Task: estimate the DFT-r2SCAN result for Y₂Pt₅Cu₅ (space group Pmmm, #47).
Answer: interband ε2 averaged over 800–2500 nm 48

Q: What does DFT-r2SCAN give for ScPd₉Te₂ (space group P4/mmm, #123)?
A: The interband ε2 averaged over 800–2500 nm is 36.

Task: estimate the DFT-r2SCAN result for Zr₃Cu₄Si₆ (space group I4/mmm, #139).
Answer: interband ε2 averaged over 800–2500 nm 36

Task: estimate the r²SCAN+rVV10 result for Ba3Ag2P4 (space group C2/m).
Answer: interband ε2 averaged over 800–2500 nm 11

Task: estimate the DFT-r2SCAN result for Pd3CuGa (space group Cmcm).
Answer: interband ε2 averaged over 800–2500 nm 34

Task: estimate the DFT-r2SCAN result for HfMnPt₂ (space group P4/mmm, #123).
Answer: interband ε2 averaged over 800–2500 nm 37

Q: What does r²SCAN+rVV10 give for Y₈Bi₃SbTe₄ (space group R-3m, #166)?
A: The interband ε2 averaged over 800–2500 nm is 1.3.

Q: What does DFT-r2SCAN give for PdPtAg₂ (space group R3m, #160)?
A: The interband ε2 averaged over 800–2500 nm is 22.

Task: estimate the DFT-r2SCAN result for MgRuZn2 (space group P4/mmm).
Answer: interband ε2 averaged over 800–2500 nm 21

Q: What does DFT-r2SCAN give for NbVMo₄ (space group P4/mmm, #123)?
A: The interband ε2 averaged over 800–2500 nm is 43.

Task: estimate the DFT-r2SCAN result for Y₂Ni₃AlSi₄ (space group P-4m2, #115).
Answer: interband ε2 averaged over 800–2500 nm 22

Task: estimate the DFT-r2SCAN result for CuAg2 (space group I4/mmm).
Answer: interband ε2 averaged over 800–2500 nm 6.8

Q: What does DFT-r2SCAN give for CaY₃Pt₄ (space group Pm, #6)?
A: The interband ε2 averaged over 800–2500 nm is 29.

Task: estimate the DFT-r2SCAN result for Nb2Ru5GeB2 (space group P4/mbm).
Answer: interband ε2 averaged over 800–2500 nm 16

Task: estimate the DFT-r2SCAN result for ZrPt₉Sb₂ (space group P4/mmm, #123).
Answer: interband ε2 averaged over 800–2500 nm 33

Task: estimate the r²SCAN+rVV10 result for MnCrS4 (space group P2/m).
Answer: interband ε2 averaged over 800–2500 nm 12

Q: What does DFT-r2SCAN give for Sr₄TlSn₃ (space group Pmm2, #25)?
A: The interband ε2 averaged over 800–2500 nm is 8.4.

Q: What does DFT-r2SCAN give for Ti₇Al (space group Fm-3m, #225)?
A: The interband ε2 averaged over 800–2500 nm is 42.

Q: What does DFT-r2SCAN give for Fe₃Ni (space group I4/mmm, #139)?
A: The interband ε2 averaged over 800–2500 nm is 25.

Q: What does DFT-r2SCAN give for ScNi₅In₇ (space group Imm2, #44)?
A: The interband ε2 averaged over 800–2500 nm is 42.

Task: estimate the DFT-r2SCAN result for LaPd₃PtB (space group P6/mmm, #191).
Answer: interband ε2 averaged over 800–2500 nm 31

Q: What does DFT-r2SCAN give for Y₃Ru₂Ge₇ (space group Cmmm, #65)?
A: The interband ε2 averaged over 800–2500 nm is 39.

Task: estimate the DFT-r2SCAN result for W₂MoAl₄Ge₂ (space group C2, #5).
Answer: interband ε2 averaged over 800–2500 nm 19

Task: estimate the DFT-r2SCAN result for Ta₄PtSi (space group P4/mcc, #124).
Answer: interband ε2 averaged over 800–2500 nm 38